DFT results

When an N atom (bonded to O, and to 3 Ir of the surface) of intact adsorbed NO on pristine iridium (111) substrate (surface coverage 0.98 nm⁻²) is calculated with r2SCAN+rVV10, the d_N-O is 1.21 Å, the length of the N-Ir bond to the substrate is 2.05 Å and the vertical position with respect to the top non-H surface atom prior to adsorption is 1.3 Å.

We ran r2SCAN+rVV10 on an N atom (bonded to O, and to 3 Cu of the surface) of intact adsorbed NO on pristine copper (111) substrate (surface coverage 1.14 nm⁻²) and found that its d_N-O is 1.20 Å, its shortest N–Cu_surf bond distance is 1.97 Å, its N-Cu bond length to surface (max) is 1.98 Å and its vertical position with respect to the top non-H surface atom prior to adsorption is 1.4 Å.

We ran HSE06 at r2SCAN's lattice on the O vacancy neighboring N replacing O in baddeleyite-type hafnium dioxide (defect charge +3, O site with CN = 3, C1 point symmetry) and found that its N-O bond distance at the defect site is 1.493 Å.

We ran RPBE at r2SCAN's lattice on N replacing O neighboring Li replacing Ga in monoclinic gallia (C1-symmetric configuration at the Ga (CN 6) and O (CN 3) positions, charge 0) and found that its N-O bond distance at the defect site is 1.376 Å and its ⟨d(Li–O)⟩ over 2 O neighbors of the defect Li is 1.944 Å.

When Al on Ga's site next to N on O's site in InGaZnO4 (space group P2/m) (Ga and Zn ordered in rows, charge +2, C1 but nearly Cs symmetry) is calculated with HSE06 at r2SCAN's lattice (remark: the defect has a further local mode, which wasn't calculated), the N-O bond distance at the defect site is 1.363 Å and the ⟨d(Al–O)⟩ over 3 O neighbors of the defect Al is 1.776 Å.

We ran r²SCAN on N in an interstitial position in low quartz (silicon dioxide) (C1-symmetric defect with net charge -1) and found that its N-O bond distance at the defect site is 1.456 Å and its net spin magnetic moment is 0 μB.

We ran PBEsol at r2SCAN's lattice on N on O's site in alpha-Al2O3 (space group R-3c) (charge +2, C1 symmetry) and found that its N-O bond distance at the defect site is 1.475 Å.

We ran PBEsol at r2SCAN's lattice on N in an interstitial position in zinc(II) oxide (ZnO) (charge state 0, Cs symmetry) and found that its N-O bond distance at the defect site is 1.363 Å.

We ran HSE06 at r2SCAN's lattice on N in an interstitial position in ordered Hf$_{0.5}$Zr$_{0.5}$O$_{2}$ (space group No. 7) (polar orthorhombic phase, alternating Hf and Zr (001) layers, charge state +1, C1 symmetry) and found that its minimum N-O bond distance at the defect site is 1.391 Å.

We ran HSE06 at r2SCAN's lattice on N replacing O neighboring Cl replacing O in m-zirconium oxide (defect charge +3, O site with CN = 3, C1 point symmetry) and found that its N-O bond distance at the defect site is 1.366 Å.